Task: estimate the r²SCAN-L result for the Ir-Rh compound Ir3Rh (P63/mmc).
Answer: DOS within ~0.4 eV of EF 1.249 states/eV per atom

Task: estimate the GGA-PBEsol result for a Li substitutional on Pd (Li(Pd)) (site 2 of 2) in D022 NbPd3 (1 out of 27).
Answer: substitutional energy 0.8 eV

Q: What does HSE give for a (001)-oriented surface of Ti6CN2 (P42/mnm) (18.2 Å thick film) (remark: doubtful: it includes the strain energy of another functional's geometry)?
A: The surface energy per unit area is 2.9 J/m².

Q: What does GW (G0W0@HSE06) give for K3YV2O8 (potassium yttrium vanadium oxide) (P-3m1)?
A: The computed largest energy gap near the Fermi level is 6.355 eV and the computed ε(lowest unoccupied) − ε(highest occupied) is 6.355 eV.